Computed values

## second transition state in the aqueous cleavage of the Ga-O bond of Ga(OH)2(H2O)-OSn(OH)3 (a cluster model of an oxide of In, Ga, Zn or Sn, such as IGZO or ITO) by HF, 3 further explicit waters, etchant at 1 mol/L, a path on which the metal first binds the new group; at this point: Ga-O breaks
B3LYP-D4/C-PCM results
Ga-O distance (bond to the leaving group): 2.747 Å
magnitude of the imaginary frequency: 70 cm-1

## first intermediate in the aqueous cleavage of the Ga-O bond of [Ga(OH)3-OSi(OH)3]⁻ (a cluster model of a silicate of Ga) by HF with H3O⁺, 3 further explicit waters, etchant at 1 mol/L, its parts already together, a path on which the metal first binds the new group; at this point: with the bond whole and a new group other than water on the metal
B3LYP-D4/C-PCM results
Ga-O distance (bond to the leaving group): 1.844 Å
Ga-F distance (new bond): 1.830 Å
angle between the new bond and the bond to the leaving group: 115 degrees

## the second intermediate in the aqueous cleavage of the Ga-O bond of GaF2(H2O)-OGa(OH)2(H2O) (a cluster model of Ga2O3) by HF2⁻, 3 further explicit waters, etchant at 1 mol/L, a path on which the metal first binds the new group; at this point: with the bond whole and a new group other than water on the metal
B3LYP-D4/C-PCM results
Ga-O distance (bond to the leaving group): 2.009 Å

## transition state in the aqueous cleavage of the Ga-O bond of [Ga(OH)3-OSi(OH)3]⁻ (a cluster model of a silicate of Ga) by water, 3 further explicit waters, in pure water, hydrolysis; at this point: Ga-O breaks
B3LYP-D4/C-PCM results
Ga-O distance (bond to the leaving group): 2.658 Å
magnitude of the imaginary frequency: 99 cm-1

## gaseous Ga(OSiH3)⁺, doublet, cation of: (siloxo)gallium
ωB97X-D3(BJ) results
Ga-O distance: 1.726 Å

## third intermediate in the aqueous cleavage of the Ga-O bond of Ga(OH)2(H2O)-OZn(OH)(H2O)2 (a cluster model of an oxide of In, Ga, Zn or Sn, such as IGZO or ITO) by oxalic acid, 3 further explicit waters, etchant at 1 mol/L, a path on which the metal first binds the new group; at this point: with the bond whole and a new group other than water on the metal
B3LYP-D4/C-PCM results
Ga-O distance (bond to the leaving group): 2.135 Å

## first transition state in the aqueous cleavage of the Ga-O bond of Ga(OH)2(H2O)-OZn(OH)(H2O)2 (a cluster model of an oxide of In, Ga, Zn or Sn, such as IGZO or ITO) by H3PO4, 3 further explicit waters, etchant at 1 mol/L, a path on which the metal first binds the new group; at this point: Ga-O forms
B3LYP-D4/C-PCM results
Ga-O distance (bond to the leaving group): 1.884 Å
magnitude of the imaginary frequency: 94 cm-1
Ga-O distance (forming bond): 2.589 Å
angle between the forming bond and the bond to the leaving group: 72 degrees

## the first intermediate in the aqueous cleavage of the Ga-O bond of GaF2(H2O)-OGa(OH)2(H2O) (a cluster model of Ga2O3) by HF2⁻, 3 further explicit waters, etchant at 1 mol/L, a path on which the metal first binds the new group; at this point: with the bond whole and a new group other than water on the metal
B3LYP-D4/C-PCM results
Ga-O distance (bond to the leaving group): 2.034 Å

## second transition state in the aqueous cleavage of the Ga-O bond of Ga(OH)2(H2O)-OSn(OH)3 (a cluster model of an oxide of In, Ga, Zn or Sn, such as IGZO or ITO) by H2O2 (keeping its O-O bond), 3 further explicit waters, etchant at 1 mol/L, a path on which the metal first binds the new group; at this point: Ga-O breaks
B3LYP-D4/C-PCM results
Ga-O distance (bond to the leaving group): 2.825 Å
magnitude of the imaginary frequency: 90 cm-1

## second transition state in the aqueous cleavage of the Ga-O bond of Ga(OH)F(H2O)-OGa(OH)2(H2O) (a cluster model of Ga2O3) by H2O2 (keeping its O-O bond), 3 further explicit waters, etchant at 1 mol/L, a path on which the metal first binds the new group; at this point: Ga-O breaks
B3LYP-D4/C-PCM results
Ga-O distance (bond to the leaving group): 2.856 Å
magnitude of the imaginary frequency: 81 cm-1

## gaseous GaOF⁺, doublet, cation of: fluorooxogallium
ωB97X-D3(BJ) results
Ga-O distance: 1.749 Å
Ga-F distance: 1.667 Å
F-Ga-O angle: 180 degrees

## gaseous Ga(OH)3, name: trihydroxogallium
ωB97X-D3(BJ) results
Ga-O distance (center to ligand): 1.776 Å
O-Ga-O angle: 120 degrees